r2SCAN+D3(BJ) gives Sn2SSe2Te in #6 a lattice constant a of 6.351 Å, a lattice constant b of 3.875 Å, a lattice constant c of 6.652 Å, a density of 5.631 g/cm³, a mean distance to the nearest neighbour of 2.685 Å and a β of the conventional cell of 90.27 °.